Formula & Space group & Case & Functional & Remark & b lattice parameter [Å] & Mean nearest-neighbor separation [Å] \\
\hline
monoclinic H2O3V & C2/c & spin-polarized, FM & r²SCAN+D3(BJ) & doubtful & 3.820 & 1.217 \\